Computed values

an α-In2Se3-type monolayer of In2S3 (at +4% biaxial strain, uniform polarization reversal at fixed lattice, starting with the fourfold metal below and sixfold above, s is the path length over all atoms) was studied in r2SCAN+rVV10 (remark: not checked against measurements), where its height of the middle anion above the metals' mean at s = 0.29 Å equals 0.40 Å, its height of the middle anion above the metals' mean at s = 0.59 Å equals 0.38 Å, its height of the middle anion above the metals' mean at s = 0.9 Å equals 0.34 Å, its height of the middle anion above the metals' mean at s = 1.2 Å equals 0.29 Å, its height of the middle anion above the metals' mean at s = 1.5 Å equals 0.23 Å and its height of the middle anion above the metals' mean at s = 1.82 Å equals 0.16 Å.

A surface Ir atom (bonded to 9 Ir, and to F of the adsorbate; 1.2 Å below the adsorbate-free surface's top heavy atom; one of 2 alike) beside intact adsorbed MoF6 on Ir(111) with a quarter monolayer of O adsorbed at fcc hollows in a (2×2) pattern (surface coverage 0.98 nm⁻²) was studied in RPBE ΔSCF on r2SCAN+rVV10 geometries (remark: its lab check passed, but had no case like this; partly dissociated, with a bond stretched by over 18%; a bond of the surface opens), where its core-level Ir 4f7/2 binding energy (from the Fermi level, calibrated to one measured line) equals 60.66 eV and its core-level Ir 4f7/2 binding-energy shift (relative to the substrate's own line) equals -0.15 eV.

An O atom (bonded to 1 In, 1 Ga and 1 Zn at 1.83 to 2.18 Å) in low-density a-InGaZnO4 (ρ = 5.53 g/cm³) (melt-quench model no. 3, without defects) was studied in HSE06 on r2SCAN geometries (remark: such values missed their lab check; a learned potential made the glass), where its quadrupole coupling C_Q of ¹⁷O equals 4.69 MHz.

Within HSE06 + one-dimensional multiphonon theory, a pair made of substitutional manganese on the gallium site and a gallium monovacancy in alpha-gallium(III) nitride (total magnetic moment 2 μB for q = -1 and 3 μB for q = -2) (remark: the spin is unsure; may be a broken-symmetry spin state; the carrier changes its orbital on the way; from an extrapolated curve; other routes probably dominate; depends on where the coupling is taken; such values missed their lab check badly, and real capture can be far faster) is found to have a direct multiphonon capture cross-section at 300 K (hole capture at charge -2) of 1.7e-19 cm², a direct multiphonon capture cross-section at 150 K (hole capture at charge -2) of 7.3e-20 cm², a direct multiphonon capture cross-section at 450 K (hole capture at charge -2) of 7.3e-19 cm², a direct multiphonon capture coefficient at 300 K (hole capture at charge -2) of 1.8e-12 cm³/s and an activation energy of the capture cross-section near 300 K (hole capture at charge -2) of 0.07 eV.

the decomposition of surface-bound SiHOH to surface-bound SiOH and hydrogen adatom on W(110) was studied in harmonic transition-state theory on RPBE//rev-vdW-DF2, where its log10 of the forward rate constant in s⁻¹ (200 °C) equals 12.8, its log10 of the forward rate constant in s⁻¹ (300 °C) equals 12.9, its log10 of the forward rate constant in s⁻¹ (400 °C) equals 12.9 and its log10 of the backward rate constant in s⁻¹ (300 °C, per site at unit coverages) equals 9.2.

Within scalar-relativistic LDA, an isolated pair of neutral Li and B atoms (lowest electronic state found, relative to the separate atoms) (remark: not checked against measurements) is found to have an interaction energy (0.25 Å apart) of 304.1 eV, an interaction energy (0.3 Å apart) of 209.7 eV, an interaction energy (0.35 Å apart) of 148.0 eV, an interaction energy (0.4 Å apart) of 106.4 eV, an interaction energy (0.45 Å apart) of 77.93 eV and an interaction energy (0.5 Å apart) of 58.16 eV.

A Si atom (bonded to 3 Si at 2.28 to 2.35 Å; 0.0 Å from the defect's centre; 1.2 Å into the Si from the interface) at a Si dangling bond (backed by three Si, a centre of the Pb family) (charge -1; 1.2 Å into the Si from the interface) in a stack of SiO2 film on the Si(001) substrate in model 2 was studied in PBEsol ΔSCF on HSE06 geometries (remark: atoms' shifts narrowly missed their lab check; one small model of the interface; the frozen core made Si's shifts 12% too large in test molecules), where its core-level Si 2p binding-energy shift (relative to the mean line inside the Si without the defect) equals -1.31 eV, its initial-state part of the Si 2p shift (relative to the mean line inside the Si without the defect) equals -1.35 eV and its final-state (screening) part of the Si 2p shift (relative to the mean line inside the Si without the defect) equals 0.04 eV.

Within ωB97M-V//ωB97X-D3(BJ), gaseous Cr(acac)2⁻ (quartet, anion of: bis(acetylacetonato)chromium) (remark: spin-contaminated) is found to have an electronic energy of the sextet relative to the quartet of 0.27 eV.

(Li, B)-codoped w-ZnO with Li on 16.7% and B on 16.7% of cation sites (zero pressure, one Zn32Li8B8O48 SQS) was studied in r2SCAN (remark: not checked against measurements), where its static permittivity perpendicular to c (at fixed strain) equals 9.22 and its static permittivity along c (at fixed strain) equals 9.87.

Pd5 Se1 Zn1 (P4/mmm) (r2SCAN-optimized geometry) was studied in r2SCAN + Boltzmann transport with a constant mean free path (remark: this method missed its lab check; a component's sign depends on the scattering that is assumed; the bands' parts of the mean Hall coefficient nearly cancel, so unequal scattering could change even its sign), where its ordinary weak-field Hall coefficient at 295 K (negative if electron-like) (field along a) equals 6.58 ×10⁻¹⁰ m³/C, its ordinary weak-field Hall coefficient at 295 K (negative if electron-like) (field along c) equals -2.54 ×10⁻¹⁰ m³/C and its ordinary weak-field Hall coefficient at 295 K (negative if electron-like) (averaged over directions) equals 3.54 ×10⁻¹⁰ m³/C.

Within rev-vdW-DF2, N/RhAl(110) adlayer system with atomic N on the mixed Al/Rh termination (surface cell area 1.01 nm²) (remark: the surface itself rearranges) is found to have a work function (11.9 per nm²) of 4.63 eV and a mean Bader charge per adsorbate (11.9 per nm²) of -1.69 e.

Within r2SCAN + SOC + Boltzmann transport with a constant relaxation time, L21 Ni2VGa (r2SCAN-optimized geometry) (remark: the same calculation in r2SCAN missed its lab check on Hall coefficients for a constant mean free path; the lattice has imaginary phonons at 295 K in one or more functionals) is found to have an ordinary weak-field Hall coefficient at 295 K (negative if electron-like) of 1.36 ×10⁻¹⁰ m³/C.

Within DD-RSH-CAM, substitutional phosphorus on the strontium site in tausonite (strontium titanium oxide) is found to have a transition level above valence band (+3/+1) of 3.18 eV and a transition level below conduction band (+3/+1) of 1.09 eV.

the loss of hydrogen from SiH2N(C(CH3)(NCH3))(CH3)* to yield SiHN(C(CH3)(NCH3))(CH3)* and H* on the Si-terminated (011) facet of IrSi (Miller indices for a unit cell with b < a < c) was studied in optB88-vdW//rev-vdW-DF2 (remark: the same calculation in rev-vdW-DF2 missed its lab check; the saddle has no imaginary mode on a rigid slab; the barrier may be too low, as DFT didn't follow the whole path), where its activation barrier from the adsorbed reactant equals 0.31 eV.

the ionizing collision of an electron with a free TiO(OH)2 molecule producing Ti(OH)2 + O⁺ + 2e was studied in B2GP-PLYP-D3(BJ)//ωB97X-D3(BJ) (remark: not checked against measurements), where its thermochemical threshold energy at 0 K equals 20.65 eV.

Within PBEsol, interstitial O at the coincidence interface of B20 CoSi(001) with Ta-terminated WC-type TaN(0001) (1.54 nm² of interface per solute atom, surface cell ratio 8:21, relative rotation 0°, residual TaN strain -0.5% / -1.5%) (remark: not checked against measurements; an idealized interface, with no sites tried inside the TaN; the interface was relaxed in a higher electronic state) is found to have a segregation energy from an interstitial site in bulk CoSi (negative if bound) (most stable site) of -3.76 eV.